First-principles data

formula  space group  theory  electron effective mass [m0]
CoPa2MoO8  I-4  r²SCAN+U  8.40
Br₃Cl₄Mn₂Tl₃  Immm  r²SCAN+U+rVV10  0.58
C₁₇H₁₆O₃S  P1̄  r²SCAN+rVV10  6.90
K2BiAuCl6  P1  r²SCAN+rVV10  1.40